Computed values

[GW (G₀W₀@r²SCAN)] Ag₂CaSe₄Sn (space group I-42m, no. 121): calculated lowest direct band-gap energy E_dir = 1.636 eV
[MACE-MPA-0 (machine-learned potential)] BiCuLi₂S₄ (space group I-42m, no. 121): GH = 12.34 GPa, Young's modulus (Voigt–Reuss–Hill average) = 33.51 GPa, stiffness matrix element C11 = 50.25 GPa, stiffness matrix element C12 = 35.20 GPa, stiffness matrix element C13 = 34.22 GPa, stiffness matrix element C33 = 46.48 GPa
[PET-OMat-S (machine-learned potential)] As₂BaLi₄ (space group R-3m, no. 166): stiffness matrix element C44 = 23.21 GPa, Poisson's ratio (Hill) = 0.172, isotropic aggregate VP = 4.490 km/s, shear sound speed (polycrystalline) = 2.825 km/s, Debye temperature from elastic wave velocities = 336.0 K
[MACE-MPA-0 (machine-learned potential)] RbCuMnTe2 (space group I-4m2): volume per atom = 30 Å^3/atom
[PET-OMat-S (machine-learned potential)] GeHfNi (space group P2₁/m, no. 11): Debye temperature from elastic wave velocities = 340.2 K
[DFT (r2SCAN)] K2SF2Cl4 (space group I4/mmm), on the lattice of K2SeF2Cl4 (remark: doubtful): me* = 0.88 m_0
[DFT (r2SCAN)] Ba₂Mg₆PbSi₂ (space group Cm, no. 8): average Pb-site bond length (5 nearest neighbors) = 2.957 Å
[DFT (PBEsol)] Hf₂PdZn (space group Fm-3m, no. 225): ΔEf = -0.4 eV/atom